Relaxed structures from a DFT study of these cases:
- a Si vacancy with added 3 H near the interface of amorphous SiO2 on amorphous InGaZnO4
- a Si vacancy near the interface of amorphous SiO2 on amorphous InGaZnO4

They can include metastable forms and reference structures, such as a clean host or a free molecule. Learned potentials proposed many of the starting structures, and made any amorphous part.

A periodic cell (Ga20H3In20O150Si34Zn20, charge +1), relaxed in r2SCAN:
247
Lattice="11 0 0 0 11 0 0 0 26.3236" pbc="T T T"
O 4.76 10.277 0.024
Si 9.297 10.078 0.118
O 7.608 9.957 0.186
O 6.721 1.884 0.396
O 9.748 0.541 0.482
O 1.552 7.458 0.5
Zn 8.835 2.148 0.609
O 4.648 3.733 0.559
Zn 0.455 5.764 0.591
Ga 6.269 0.151 0.724
O 2.167 2.492 0.721
O 2.112 10.415 0.798
In 5.396 5.78 0.914
O 9.55 5.991 1.009
O 6.642 7.447 1.126
O 9.992 9.009 1.153
In 8.627 7.549 1.89
Ga 0.922 8.694 1.893
Zn 3.001 3.856 1.982
In 1.9 0.986 2.187
O 9.028 3.23 2.188
O 1.066 4.715 2.196
O 6.051 10.761 2.482
O 4.313 5.379 2.679
Zn 4.619 9.349 2.693
O 2.711 8.428 2.822
Ga 10.679 3.602 2.86
O 10.964 7.452 3.075
O 0.736 10.219 3.124
O 5.998 2.823 3.161
O 0.438 1.996 3.293
O 3.514 10.905 3.313
O 3.142 2.51 3.444
Zn 7.856 2.462 3.48
Zn 3.662 6.964 3.738
O 8.154 8.494 3.683
Ga 5.55 4.481 3.804
Zn 7.399 10.242 3.848
Zn 0.807 5.885 3.902
In 5.042 1.175 3.997
O 7.015 5.595 3.951
Ga 2.252 9.819 4.14
O 8.547 0.785 4.215
O 5.132 8.191 4.242
O 10.358 4.514 4.501
In 10.64 0.586 4.617
In 9.965 8.145 4.778
O 2.421 6.118 4.946
Zn 6.819 7.364 4.878
Ga 2.575 2.176 5.178
O 6.158 10.839 5.266
O 1.756 0.526 5.369
In 8.39 4.895 5.408
O 4.766 4.548 5.475
O 7.281 3.091 5.578
O 2.667 8.986 5.7
O 10.546 9.826 5.749
O 4.288 1.868 5.918
O 8.613 6.934 5.902
Zn 5.01 9.277 5.959
O 0.207 7.01 6.109
In 7.919 1.171 6.333
O 10.126 1.815 6.281
O 1.877 3.528 6.262
Zn 10.878 3.616 6.311
Ga 3.151 4.939 6.286
Ga 1.928 7.488 6.51
Ga 5.609 3.416 6.741
O 6.17 7.836 6.906
In 1.973 10.449 7.227
O 9.463 4.726 7.282
O 3.052 6.342 7.454
Ga 9.978 6.61 7.476
O 8.092 10.432 7.489
O 6.146 1.731 7.636
Zn 9.984 9.814 7.596
O 4.275 10.094 7.596
Ga 4.501 0.917 7.679
O 6.59 4.787 7.68
Ga 7.455 8.733 7.854
O 4.023 3.82 7.972
O 2.729 1.208 8.13
O 1.619 8.588 8.178
Zn 10.397 1.614 8.311
Zn 5.575 6.487 8.312
O 9.191 8.115 8.328
O 8.52 2.111 8.4
Ga 2.395 2.961 8.478
O 0.287 10.919 8.473
Ga 7.953 3.885 8.585
O 0.549 3.214 8.719
O 0.339 6.144 8.743
Ga 6.904 1.268 9.377
In 2.249 6.916 9.402
O 4.337 7.596 9.487
Ga 10.752 4.652 9.587
O 6.81 8.916 9.601
In 4.753 9.58 9.75
O 5.031 0.671 9.767
Zn 4.88 3.958 9.944
O 8.923 4.785 9.883
O 6.713 3.066 9.997
Zn 0.989 9.628 9.956
O 2.992 2.929 10.279
O 6.168 5.866 10.365
O 3.387 5.544 10.603
In 8.566 9.396 10.62
O 7.821 0.409 10.719
O 2.858 10.118 10.831
O 10.438 10.168 10.997
Ga 7.873 5.751 11.102
O 1.305 7.949 11.069
In 3.236 1.107 11.195
Ga 4.738 6.717 11.23
O 0.404 4.947 11.303
O 8.916 7.31 11.377
O 9.804 2.31 11.507
Zn 2.24 4.256 11.467
In 7.777 2.493 11.819
Ga 10.628 0.721 11.999
O 4.981 3.544 12.029
O 4.641 8.393 12.088
O 1.359 1.359 12.218
In 10.947 6.915 12.306
H 4.721 4.42 12.421
O 7.802 4.529 12.521
H 7.685 7.432 12.453
Zn 10.447 3.78 12.564
In 2.585 8.867 12.686
O 6.294 1.418 12.839
O 6.882 7.135 12.966
O 4.504 5.85 13.139
O 3.82 1.592 13.313
Si 5.186 2.496 13.329
O 2.395 4.224 13.403
O 2.041 6.877 13.391
O 9.774 10.938 13.506
O 10.317 5.364 13.709
Ga 5.599 8.493 13.733
O 10.046 8.225 13.763
O 1.163 9.845 13.83
Si 3.01 5.672 13.874
Zn 7.577 0.294 13.96
In 1.958 2.21 14.095
O 10.901 2.665 14.138
In 6.529 5.295 14.125
O 7.13 9.48 14.071
Si 10.618 9.697 14.185
O 8.301 2.062 14.287
O 4.049 9.399 14.422
O 5.574 3.484 14.527
Zn 8.264 8.016 14.597
Si 9.652 2.319 15.06
Si 9.736 5.443 15.185
O 8.295 6.151 15.236
O 5.627 7.1 15.221
O 3.203 5.665 15.472
O 10.117 9.76 15.771
O 9.399 3.859 15.868
Si 4.024 10.007 15.933
O 2.047 2.421 16.099
O 5.4 10.861 16.137
O 10.852 5.917 16.229
O 2.737 10.928 16.227
O 10.034 1.361 16.287
O 6.32 7.623 16.426
O 7.903 10.948 16.642
H 9.605 3.856 16.835
Si 9.519 10.889 16.759
Si 3.46 5.261 17
Si 2.441 1.266 17.126
O 4.388 3.956 17.099
O 4.04 8.844 17.058
Si 6.457 0.405 17.232
O 6.282 2.016 17.304
Si 5.109 7.759 17.585
O 1.988 5.099 17.689
Si 0.459 5.609 17.692
O 4.316 6.384 17.799
Si 4.949 2.712 17.942
O 3.778 1.599 17.997
O 1.289 0.979 18.217
O 10.021 10.645 18.265
O 10.483 4.464 18.376
O 0.34 7.019 18.453
O 6.295 10.818 18.726
O 5.881 8.255 18.933
Si 10.969 0.693 19.076
O 10.055 2.028 19.261
O 5.382 3.193 19.421
Si 10.329 3.539 19.739
O 2.504 8.046 19.651
Si 5.83 9.677 19.769
Si 1.034 7.397 19.851
O 4.283 9.884 20.2
O 3.144 4.15 20.406
O 0.379 0.093 20.506
O 0.697 3.506 20.576
O 0.113 8.467 20.619
Si 4.715 3.918 20.684
O 9.13 4.097 20.68
O 1.202 6.035 20.689
O 5.339 5.399 20.878
Si 3.307 8.791 20.856
Si 1.762 4.584 21.1
O 6.66 9.751 21.15
Si 0.641 9.788 21.411
O 4.091 7.659 21.714
O 2.213 9.576 21.751
O 4.933 3.03 22.012
Si 5.051 6.419 22.099
Si 8.822 3.962 22.274
O 7.52 3.048 22.509
O 6.502 6.985 22.472
O 1.928 4.63 22.695
Si 6.734 10.348 22.689
O 6.06 0.823 22.759
O 8.95 8.049 22.834
O 10.852 9.918 22.788
Si 6.091 2.416 22.962
O 10.159 3.404 22.989
O 8.563 5.417 22.991
O 8.322 10.598 22.97
Si 7.903 6.896 23.232
O 4.37 5.556 23.316
Si 9.429 9.51 23.396
O 6.108 9.375 23.797
Si 2.925 5.034 23.893
O 5.761 2.825 24.497
Si 10.572 3.417 24.569
O 2.352 6.333 24.688
O 0.749 2.338 24.806
O 2.985 3.684 24.797
O 7.64 6.938 24.84
O 9.64 9.47 24.982
O 2.995 0.906 25.113
O 2.83 9.066 25.057
O 10.903 4.909 25.166
O 9.137 3.14 25.316
Si 2.255 2.352 25.428
In 8.713 5.243 25.643
In 6.191 8.453 25.613
Si 2.75 7.554 25.687
Si 3.154 10.455 25.879
Si 5.941 3.19 26.066
O 4.308 7.255 26.154
O 6.861 4.541 26.253

A periodic cell (Ga20H3In20O150Si34Zn20, charge +1), relaxed in r2SCAN:
247
Lattice="11 0 0 0 11 0 0 0 26.3236" pbc="T T T"
O 4.804 10.302 0.002
Si 9.306 10.053 0.067
O 7.616 9.953 0.174
O 9.771 0.536 0.293
O 6.76 1.881 0.434
O 1.567 7.495 0.505
Zn 8.885 2.13 0.603
O 4.667 3.731 0.561
Zn 0.471 5.794 0.571
O 2.2 2.544 0.719
Ga 6.298 0.151 0.755
O 2.169 10.469 0.826
In 5.415 5.777 0.908
O 9.565 6.053 0.938
O 6.665 7.436 1.115
O 10.011 9.051 1.155
In 8.649 7.566 1.892
Ga 0.935 8.716 1.921
Zn 3.005 3.899 2.008
O 9.043 3.272 2.128
In 1.962 1.037 2.204
O 1.079 4.76 2.18
O 6.075 10.763 2.512
O 4.311 5.415 2.668
Ga 10.691 3.635 2.819
O 2.739 8.462 2.843
Zn 4.66 9.368 2.776
O 5.99 2.851 3.142
O 10.949 7.493 3.078
O 0.422 2.008 3.225
O 0.747 10.229 3.168
O 3.145 2.516 3.432
O 3.562 10.936 3.365
Zn 7.862 2.553 3.452
O 8.149 8.532 3.648
Ga 5.563 4.515 3.79
Zn 3.689 6.99 3.763
Zn 7.491 10.311 3.841
O 7.021 5.64 3.908
Zn 0.805 5.926 3.897
In 5.095 1.208 4.054
O 8.564 0.891 4.168
Ga 2.283 9.861 4.158
O 5.152 8.218 4.331
O 10.332 4.58 4.423
In 10.646 0.637 4.606
In 9.951 8.228 4.779
Zn 6.868 7.413 4.88
O 2.408 6.185 4.952
Ga 2.585 2.194 5.183
O 6.285 10.886 5.313
O 1.724 0.554 5.41
O 4.771 4.586 5.441
In 8.378 4.923 5.393
O 7.303 3.125 5.537
O 2.654 9.066 5.728
O 8.624 6.942 5.847
O 10.063 9.993 5.768
O 4.274 1.847 5.936
Zn 5.141 9.347 6.031
O 1.813 3.613 6.061
O 0.22 7.158 6.102
O 10.155 1.887 6.248
Zn 10.883 3.688 6.19
In 7.962 1.202 6.336
Ga 3.131 4.943 6.277
Ga 1.968 7.543 6.484
Ga 5.599 3.469 6.746
O 6.257 7.964 7.027
O 9.528 4.766 7.241
In 2.093 10.536 7.294
O 3.182 6.45 7.395
Ga 9.982 6.664 7.434
O 6.193 1.848 7.609
O 6.599 4.854 7.645
O 4.299 10.127 7.622
Zn 9.917 9.929 7.698
Ga 4.612 0.939 7.805
O 3.932 3.94 7.8
O 7.902 10.641 7.944
Zn 5.354 6.469 8.053
O 1.657 8.662 8.194
Ga 7.464 8.786 8.152
O 2.844 1.282 8.297
Zn 10.55 1.751 8.251
O 9.22 8.173 8.261
O 8.647 2.165 8.362
O 0.331 10.992 8.435
Ga 7.965 3.922 8.57
Ga 2.594 3.047 8.682
O 0.386 6.196 8.676
O 0.744 3.261 8.855
Ga 7.145 1.146 9.291
In 2.266 7.001 9.358
Ga 10.807 4.717 9.548
O 4.436 7.542 9.482
O 5.227 0.609 9.716
O 8.963 4.923 9.798
In 4.814 9.542 9.844
O 6.908 3.021 9.923
O 6.889 8.834 9.931
Zn 0.927 9.68 9.936
O 3.393 3.056 10.436
Zn 5.267 3.784 10.586
O 6.141 5.638 10.678
O 3.155 5.689 10.69
O 2.957 10.212 10.858
O 7.745 0.491 10.963
O 10.384 10.266 10.965
O 1.363 8.075 11.059
Ga 7.989 5.747 11.154
Ga 4.646 6.628 11.236
In 8.445 9.514 11.181
In 3.403 1.165 11.29
O 0.413 4.984 11.284
O 9.836 2.398 11.427
Zn 2.235 4.243 11.523
O 9.008 7.296 11.569
In 7.799 2.457 11.841
Ga 10.684 0.833 11.908
H 6.769 7.42 11.948
O 4.65 8.38 12.041
O 1.398 1.52 12.095
O 5.749 2.61 12.223
In 0.128 6.922 12.286
Zn 10.323 3.899 12.518
O 7.987 4.525 12.563
In 2.639 8.937 12.654
O 6.752 7.092 12.856
O 4.468 5.808 13.108
O 3.722 1.756 13.341
O 7.344 9.424 13.395
O 9.955 0.064 13.509
O 2.3 4.289 13.47
O 2.097 6.956 13.452
Si 5.265 2.215 13.747
O 10.418 5.459 13.713
Zn 8.478 7.762 13.73
O 10.309 8.353 13.678
Ga 5.652 8.563 13.666
In 6.412 5.223 13.94
Si 3.023 5.691 13.874
O 1.352 10.022 13.858
O 8.271 2.004 14.009
Zn 7.565 0.177 14.091
In 1.872 2.252 14.068
O 10.852 2.793 14.135
Si 10.799 9.823 14.175
O 5.854 0.871 14.358
O 4.119 9.426 14.389
O 5.522 3.538 14.666
Si 9.551 2.315 14.893
O 8.236 6.221 15.001
Si 9.644 5.471 15.095
O 5.678 7.154 15.12
O 3.296 5.67 15.502
O 9.1 3.87 15.6
O 10.293 9.871 15.752
Si 3.925 9.819 15.948
O 2.047 2.314 16.094
H 8.266 3.862 16.093
O 9.821 1.435 16.206
O 10.683 5.819 16.26
O 2.708 10.791 16.304
O 6.234 7.492 16.444
O 7.851 10.826 16.448
O 5.324 10.361 16.555
Si 9.481 10.907 16.664
O 3.745 8.455 16.854
Si 3.343 5.064 16.954
Si 2.373 1.156 17.134
Si 6.469 0.231 17.239
O 4.336 3.849 17.185
O 6.172 1.832 17.262
Si 5.01 7.741 17.515
O 1.886 4.965 17.613
Si 0.355 5.549 17.686
Si 4.889 2.547 17.969
O 4.269 6.235 17.952
O 3.683 1.493 18.059
O 1.177 0.895 18.186
O 9.847 10.695 18.21
O 0.439 7.005 18.373
O 10.419 4.523 18.515
O 6.556 10.762 18.795
H 4.524 5.92 18.856
O 5.715 8.263 18.875
Si 10.851 0.655 19.056
O 10.008 2.02 19.292
O 5.377 3.074 19.422
O 2.565 8.132 19.558
Si 10.252 3.528 19.786
Si 1.155 7.351 19.765
Si 5.856 9.678 19.761
O 4.312 9.998 20.149
O 3.084 3.788 20.475
O 1.505 5.96 20.492
O 0.231 10.966 20.453
O 0.602 3.503 20.65
O 0.195 8.311 20.627
Si 4.678 3.794 20.681
O 9.041 4.045 20.738
O 5.038 5.408 20.657
Si 3.325 8.892 20.786
Si 1.768 4.49 21.094
O 6.64 9.635 21.161
Si 0.606 9.701 21.374
O 4.13 7.748 21.617
O 2.204 9.636 21.675
O 5.082 3.075 22.044
Si 4.978 6.419 21.966
Si 8.834 3.887 22.342
O 6.505 6.798 22.264
O 7.612 2.886 22.623
O 1.879 4.685 22.68
Si 6.716 10.268 22.689
O 6.035 0.748 22.754
O 8.882 7.958 22.785
O 10.824 9.782 22.758
Si 6.145 2.334 23.019
O 10.214 3.399 23.007
O 8.303 10.515 22.967
O 8.521 5.333 23.06
O 4.315 5.582 23.194
Si 7.82 6.815 23.185
Si 9.394 9.399 23.375
O 6.087 9.256 23.754
Si 2.898 5.079 23.866
O 5.769 2.745 24.535
Si 10.619 3.434 24.589
O 2.371 6.391 24.664
O 0.797 2.356 24.811
O 3.009 3.73 24.764
O 7.504 6.889 24.774
O 9.597 9.331 24.961
O 3.043 0.947 25.121
O 2.849 9.108 25.073
O 10.951 4.933 25.153
O 9.182 3.166 25.327
Si 2.3 2.393 25.432
In 8.71 5.256 25.611
In 6.178 8.454 25.631
Si 2.764 7.592 25.695
Si 3.193 10.497 25.894
Si 5.966 3.171 26.095
O 6.877 4.529 26.238
O 4.314 7.263 26.156

A periodic cell (Ga20H3In20O150Si34Zn20, charge -1), relaxed in r2SCAN:
247
Lattice="11 0 0 0 11 0 0 0 26.3236" pbc="T T T"
O 6.915 4.568 0.033
O 4.394 7.301 0.044
Si 9.386 10.128 0.037
O 7.703 10.03 0.163
O 9.862 0.606 0.282
O 6.759 1.911 0.456
Zn 0.532 5.778 0.52
Zn 8.868 2.137 0.61
O 1.605 7.486 0.579
Ga 6.322 0.166 0.744
O 2.186 2.515 0.696
O 4.684 3.799 0.653
O 9.651 6.067 0.922
O 2.252 10.476 0.863
O 6.815 7.522 1.099
O 10.124 9.12 1.106
In 5.606 5.819 1.248
In 8.805 7.635 1.824
Zn 2.905 3.921 1.941
Ga 0.925 8.736 1.956
O 8.983 3.308 2.109
In 1.917 1.052 2.22
O 0.993 4.751 2.173
O 5.999 10.724 2.478
O 4.027 5.404 2.683
Zn 4.535 9.384 2.736
Ga 10.612 3.641 2.845
O 2.658 8.495 2.893
O 5.848 2.758 3.128
O 10.881 7.543 3.136
O 0.349 2.012 3.214
O 0.719 10.29 3.151
O 6.652 5.564 3.252
Zn 7.767 2.653 3.419
O 3.497 10.946 3.435
O 3.033 2.571 3.458
O 8.144 8.616 3.5
Ga 5.29 4.4 3.719
Zn 3.526 6.978 3.789
Zn 7.479 10.354 3.767
Zn 0.714 5.921 3.866
O 8.514 0.94 4.11
In 5.076 1.127 4.093
Ga 2.192 9.896 4.224
Zn 6.745 7.282 4.254
O 5.048 8.196 4.276
O 10.293 4.566 4.467
In 10.582 0.633 4.591
In 9.761 8.15 4.862
O 2.275 6.149 5.006
Ga 2.541 2.185 5.2
O 6.296 10.838 5.297
O 1.667 0.559 5.441
O 7.273 3.134 5.373
O 8.225 6.858 5.429
O 4.747 4.64 5.46
In 8.301 4.884 5.631
O 9.968 9.978 5.735
O 2.424 9.007 5.758
O 4.253 1.894 5.918
Zn 5.219 9.257 6.023
O 10.094 1.925 6.221
Zn 10.888 3.728 6.222
O 0.017 7.12 6.225
In 7.945 1.212 6.28
O 1.851 3.54 6.29
Ga 3.114 4.972 6.329
Ga 1.78 7.504 6.553
Ga 5.576 3.448 6.708
O 6.271 8.001 7.115
O 9.611 4.853 7.284
In 2.075 10.499 7.343
O 6.214 1.844 7.495
O 6.786 4.753 7.458
O 2.852 6.348 7.495
O 4.23 10.154 7.468
Zn 9.943 9.911 7.685
Ga 4.618 0.933 7.758
Ga 10.113 6.606 7.774
O 4.032 3.942 7.903
O 7.949 10.683 7.907
Zn 10.483 1.754 8.229
Zn 5.784 6.478 8.188
O 9.181 8.148 8.193
Ga 7.456 8.874 8.175
O 2.844 1.3 8.293
O 1.532 8.632 8.276
O 0.307 0.029 8.396
O 8.613 2.216 8.391
Ga 2.469 3.077 8.543
Ga 7.888 3.909 8.749
O 0.621 3.267 8.87
O 0.378 6.157 9.039
Ga 7.174 1.107 9.256
O 4.398 7.665 9.34
In 2.31 7.015 9.478
O 5.304 0.58 9.557
Ga 10.759 4.611 9.838
O 6.722 2.961 9.923
O 8.916 5.001 9.857
O 6.859 8.881 9.918
In 4.764 9.622 9.891
O 6.201 5.681 9.955
Zn 0.89 9.648 10.012
Zn 4.99 3.942 10.17
O 3.086 3.128 10.359
O 2.797 10.253 10.715
O 3.408 5.747 10.795
O 7.847 0.516 10.899
O 10.299 10.279 10.873
Ga 4.93 6.803 10.965
In 2.901 1.223 11.127
Ga 7.787 5.928 11.148
O 1.37 8.025 11.184
In 8.364 9.484 11.261
O 9.591 2.542 11.45
O 0.382 4.938 11.563
Zn 2.35 4.434 11.691
O 8.977 7.337 11.679
Ga 10.373 0.909 11.795
In 7.522 2.462 11.87
O 4.534 8.531 11.898
O 1.083 1.601 12.083
O 5.243 3.608 12.124
O 6.364 6.774 12.184
In 0.082 6.935 12.435
O 7.881 4.539 12.478
Zn 9.953 4.032 12.69
In 2.632 8.886 12.756
O 6.058 1.26 12.914
O 3.542 1.751 13.118
O 7.262 9.342 13.234
Si 5.011 2.454 13.297
O 9.75 0.021 13.363
Ga 5.684 8.184 13.4
O 2.384 4.389 13.637
In 6.105 5.037 13.65
O 4.383 6.249 13.66
O 1.909 7.012 13.712
Zn 8.499 7.679 13.718
O 1.3 10.151 13.704
Zn 7.487 0.207 13.838
O 10.274 8.432 13.769
O 9.945 5.756 13.888
In 1.672 2.34 14.007
Si 10.754 9.946 14.094
O 8.155 2.005 14.239
O 10.658 2.949 14.222
Si 2.925 5.832 14.222
O 4.292 9.069 14.442
O 5.354 3.326 14.606
O 6.866 6.977 14.583
Si 9.335 2.622 15.123
Si 9.838 5.42 15.458
H 6.821 6.974 15.572
O 8.892 4.119 15.689
O 10.442 10.146 15.698
O 3.116 5.739 15.842
O 2.118 1.904 15.907
Si 4.314 9.657 15.955
O 5.542 10.727 16.039
O 0.286 5.199 16.153
O 9.166 6.712 16.254
O 9.784 1.66 16.361
O 2.966 10.406 16.432
H 9.82 7.363 16.539
O 7.981 10.806 16.516
Si 9.58 0.086 16.673
Si 2.563 0.886 17.029
O 4.687 8.472 16.992
O 6.612 6.679 17.148
Si 6.563 0.25 17.18
O 4.526 3.857 17.177
Si 3.525 5.109 17.257
O 6.374 1.848 17.363
H 7.535 6.691 17.427
Si 0.639 5.266 17.72
O 3.858 1.41 17.877
Si 5.011 2.533 17.947
Si 5.365 7.369 17.942
O 2.123 4.686 17.975
O 1.396 0.738 18.147
O 4.271 6.214 18.19
O 0.574 6.836 18.193
O 10.002 10.707 18.186
O 10.537 4.459 18.577
O 6.385 10.556 18.636
Si 0.067 0.6 19.025
O 10.255 1.961 19.326
O 5.954 8.058 19.295
O 5.335 2.931 19.489
O 2.565 8.076 19.47
Si 1.144 7.312 19.629
Si 10.381 3.467 19.841
Si 5.888 9.606 19.842
O 4.329 9.845 20.219
O 0.146 8.334 20.392
O 0.447 10.939 20.437
O 1.37 6.011 20.543
O 3.171 3.999 20.552
Si 4.741 3.733 20.743
O 9.089 3.928 20.712
O 0.691 3.517 20.771
Si 3.343 8.692 20.76
O 5.414 5.205 20.884
Si 1.808 4.59 21.155
O 6.701 9.857 21.203
Si 0.657 9.601 21.292
O 4.098 7.499 21.557
O 2.213 9.369 21.693
Si 5.09 6.312 22.024
O 4.962 2.895 22.1
Si 8.818 3.881 22.308
O 6.524 6.938 22.363
O 7.535 2.965 22.608
O 1.933 4.817 22.742
O 10.865 9.728 22.666
O 8.936 7.985 22.792
Si 6.786 10.328 22.776
O 6.094 0.77 23.012
O 10.172 3.363 23.01
O 8.557 5.363 22.955
O 8.383 10.563 23.01
Si 6.112 2.372 23.105
Si 7.885 6.835 23.192
O 4.425 5.535 23.303
Si 9.461 9.42 23.362
O 6.185 9.253 23.793
Si 2.989 5.062 23.936
O 5.779 2.882 24.599
Si 10.611 3.421 24.575
O 0.787 2.336 24.784
O 3.034 3.661 24.757
O 2.503 6.321 24.838
O 7.619 6.878 24.791
O 9.709 9.394 24.944
O 3.024 0.904 25.096
O 10.968 4.917 25.125
O 2.905 9.057 25.136
O 9.179 3.173 25.334
Si 2.289 2.35 25.409
In 8.727 5.246 25.654
In 6.227 8.432 25.652
Si 2.862 7.564 25.831
Si 3.235 10.479 25.901
Si 5.965 3.247 26.174
O 4.855 10.324 26.279

A periodic cell (Ga20H3In20O150Si34Zn20, charge -1), relaxed in r2SCAN:
247
Lattice="11 0 0 0 11 0 0 0 26.3236" pbc="T T T"
O 4.411 7.285 0.034
Si 9.414 10.132 0.03
O 7.73 10.027 0.151
O 9.887 0.605 0.313
O 6.779 1.903 0.452
Zn 0.546 5.772 0.523
Zn 8.88 2.132 0.619
O 1.624 7.475 0.583
Ga 6.345 0.157 0.748
O 2.193 2.502 0.706
O 4.704 3.78 0.654
O 9.663 6.055 0.927
O 2.259 10.463 0.87
O 6.825 7.52 1.101
O 10.149 9.106 1.085
In 5.62 5.807 1.232
In 8.821 7.634 1.814
Zn 2.911 3.914 1.943
Ga 0.945 8.735 1.952
O 8.994 3.306 2.114
In 1.926 1.043 2.228
O 1.006 4.744 2.174
O 6.019 10.718 2.482
O 4.037 5.396 2.671
Zn 4.554 9.38 2.74
Ga 10.625 3.637 2.846
O 2.674 8.492 2.895
O 5.863 2.744 3.13
O 10.894 7.544 3.131
O 0.363 2.009 3.227
O 6.661 5.553 3.224
O 0.734 10.286 3.159
Zn 7.783 2.648 3.426
O 3.512 10.943 3.438
O 3.046 2.568 3.463
O 8.159 8.615 3.49
Ga 5.302 4.39 3.702
Zn 3.543 6.97 3.779
Zn 7.496 10.351 3.774
Zn 0.722 5.923 3.866
O 8.528 0.937 4.12
In 5.093 1.117 4.103
Zn 6.76 7.268 4.229
Ga 2.209 9.889 4.228
O 5.066 8.187 4.275
O 10.312 4.562 4.466
In 10.595 0.632 4.603
In 9.769 8.151 4.857
O 2.292 6.143 4.998
Ga 2.558 2.181 5.203
O 6.312 10.829 5.306
O 7.289 3.128 5.373
O 4.768 4.635 5.446
O 8.236 6.846 5.408
O 1.681 0.559 5.456
In 8.319 4.876 5.647
O 9.974 9.977 5.739
O 2.458 9.008 5.761
O 4.265 1.886 5.929
Zn 5.233 9.245 6.029
O 10.099 1.929 6.231
Zn 10.913 3.728 6.214
O 0.041 7.124 6.204
In 7.954 1.204 6.293
O 1.877 3.536 6.305
Ga 3.141 4.978 6.319
Ga 1.802 7.506 6.546
Ga 5.594 3.442 6.695
O 6.286 7.999 7.129
O 9.652 4.855 7.271
In 2.103 10.498 7.356
O 6.235 1.854 7.501
O 6.807 4.74 7.458
O 2.892 6.362 7.484
O 4.249 10.16 7.471
Zn 9.971 9.906 7.692
Ga 4.655 0.93 7.777
Ga 10.136 6.61 7.754
O 4.054 3.953 7.886
O 7.968 10.683 7.927
Zn 10.5 1.755 8.225
Zn 5.791 6.474 8.191
O 9.196 8.146 8.159
Ga 7.474 8.871 8.19
O 2.879 1.3 8.347
O 1.537 8.626 8.267
O 0.331 0.033 8.399
O 8.626 2.2 8.429
Ga 2.493 3.094 8.516
Ga 7.863 3.879 8.77
O 0.648 3.255 8.868
O 0.405 6.149 9.008
Ga 7.222 1.065 9.302
O 4.409 7.674 9.354
In 2.324 7.013 9.47
O 5.353 0.565 9.567
Ga 10.764 4.609 9.803
O 8.921 4.967 9.835
O 6.205 5.661 9.944
O 6.879 8.901 9.93
In 4.789 9.62 9.92
O 6.711 2.936 9.956
Zn 0.904 9.621 10.019
Zn 4.997 3.968 10.181
O 3.117 3.142 10.348
O 2.806 10.231 10.678
O 3.431 5.73 10.764
O 10.31 10.248 10.868
O 7.906 0.502 10.965
In 2.845 1.21 11.003
Ga 4.934 6.814 10.972
Ga 7.832 5.969 11.104
O 1.389 8.007 11.192
In 8.399 9.405 11.313
O 9.608 2.564 11.446
O 0.394 4.944 11.521
O 9.06 7.335 11.479
Ga 10.334 0.894 11.74
Zn 2.333 4.445 11.658
In 7.556 2.495 11.882
O 4.549 8.551 11.931
O 1.064 1.563 12.028
O 6.411 6.849 12.111
O 5.288 3.659 12.189
In 0.006 6.958 12.389
O 7.895 4.575 12.466
Zn 10.016 4.031 12.681
In 2.634 8.834 12.791
O 6.069 1.283 12.924
O 3.527 1.743 13.026
Si 4.975 2.424 13.209
O 7.304 9.379 13.289
O 9.759 0.067 13.361
Ga 5.733 8.237 13.421
O 4.328 6.163 13.525
O 2.354 4.327 13.607
In 6.174 5.207 13.571
O 1.874 6.97 13.708
O 10.18 8.466 13.712
O 1.281 10.122 13.695
Zn 7.557 0.233 13.803
O 10.02 5.708 13.851
In 1.647 2.27 13.951
Si 10.732 9.953 14.076
O 8.13 2.047 14.232
O 10.668 2.907 14.224
Si 2.896 5.78 14.162
Zn 8.459 7.809 14.236
O 4.242 9.041 14.463
O 5.29 3.321 14.586
O 6.713 7.05 14.614
Si 9.338 2.618 15.119
Si 9.838 5.427 15.419
H 4.9 3.289 15.482
O 8.909 4.113 15.679
O 10.416 10.148 15.677
O 2.315 1.923 15.819
O 3.182 5.666 15.774
O 9.116 6.776 16.029
H 6.606 6.944 16.048
Si 4.244 9.607 15.984
O 5.486 10.664 16.079
O 0.261 5.229 16.166
O 9.745 1.643 16.357
O 2.906 10.393 16.447
O 7.95 10.783 16.489
Si 9.549 0.064 16.665
H 8.375 6.713 16.674
Si 2.548 0.893 17.001
O 4.549 8.435 17.049
O 4.504 3.737 17.064
O 6.692 6.857 17.079
Si 6.536 0.18 17.187
Si 3.542 5.063 17.21
O 6.316 1.786 17.365
Si 0.649 5.273 17.72
O 2.141 4.664 17.927
Si 5.39 7.342 17.894
O 1.288 0.848 18.014
O 3.8 1.374 17.953
Si 4.974 2.469 17.987
O 4.37 6.096 18.138
O 0.625 6.821 18.219
O 9.962 10.707 18.184
O 10.567 4.441 18.582
O 6.398 10.501 18.647
Si 0.037 0.62 18.988
O 5.908 7.999 19.299
O 10.209 1.955 19.355
O 5.318 2.987 19.47
O 2.611 8.008 19.523
Si 1.162 7.293 19.658
Si 5.892 9.54 19.847
Si 10.384 3.464 19.853
O 4.344 9.83 20.244
O 0.17 8.343 20.386
O 0.534 10.941 20.352
O 3.165 4.017 20.546
O 1.331 5.994 20.593
O 9.103 3.953 20.727
O 0.7 3.484 20.779
Si 4.734 3.766 20.752
Si 3.363 8.679 20.799
O 5.41 5.228 20.903
Si 1.799 4.573 21.177
O 6.718 9.793 21.203
Si 0.679 9.625 21.259
O 4.115 7.516 21.641
O 2.221 9.378 21.702
O 4.966 2.902 22.087
Si 5.109 6.317 22.065
Si 8.83 3.887 22.321
O 6.551 6.926 22.397
O 7.536 2.979 22.609
O 10.849 9.801 22.605
O 1.951 4.779 22.762
O 8.967 7.997 22.796
Si 6.781 10.311 22.762
O 6.09 0.763 22.947
O 10.18 3.348 23.016
O 8.589 5.365 22.986
O 8.37 10.567 23.013
Si 6.115 2.362 23.087
Si 7.923 6.845 23.21
O 4.447 5.515 23.331
Si 9.478 9.449 23.344
O 6.172 9.261 23.8
Si 3.004 5.045 23.953
O 5.778 2.838 24.591
Si 10.626 3.406 24.581
O 0.804 2.322 24.786
O 3.051 3.648 24.779
O 2.509 6.311 24.839
O 7.667 6.902 24.809
O 9.758 9.439 24.922
O 3.039 0.892 25.108
O 10.984 4.902 25.13
O 2.92 9.047 25.142
O 9.195 3.159 25.34
Si 2.301 2.336 25.42
In 8.747 5.235 25.654
In 6.243 8.43 25.652
Si 2.877 7.552 25.832
Si 3.248 10.467 25.912
Si 5.977 3.229 26.16
O 6.917 4.563 26.313
O 4.868 10.314 26.295
